According to PET-OMAD-S (machine-learned potential), a two-dimensional crystal of YCI [#12] (1L nanosheet) (remark: doubtful: it includes the strain energy of another functional's geometry) has an E_form of -0.99 eV/atom.
According to PBEsol, PbGe2Si3C6 [#157] has an E_form of 0.31 eV/atom.
According to PBE+D3(BJ), Sn3SeS5 [#146] has an E_form of -0.50 eV/atom.
At the WC level, ordered RuP0.5As0.5 [#31] (remark: doubtful: it includes the strain energy of another functional's geometry) shows an E_form of -0.37 eV/atom.